Simulation summary

| compound | space group | system | method | result |
|---|---|---|---|---|
| AgAuBr3Cl | Cc | - | r2SCAN+D3(BJ) | crystal density 5.936 g/cm3; avg. NN distance r$_{NN}$ 2.462 Å; lattice constant a 13.09 Å; b 4.134 Å; c-axis lattice parameter 13.51 Å; interaxial angle β in the conventional cell 117.4 deg |
| BaZrSiO$_5$ | C2/c | - | vdW-DF | hole effective mass (harmonic mean over directions) 2.207 m₀ |
| Cd$_2$Si$_2$P$_3$As | C2 | - | r2SCAN+D3(BJ)-ATM | m$_e$* 0.34 m₀ |
| intermetallic CdPdAu$_6$ | I4/mmm | 2 GPa | r²SCAN | lattice constant a 4.065 Å; c-axis lattice parameter 16.62 Å; crystal density 16.94 g/cm3; avg. NN distance r$_{NN}$ 2.874 Å; shortest Cd–X distance (X in the first shell) 2.874 Å; longest Cd–neighbour distance in the first coordination sphere 2.887 Å |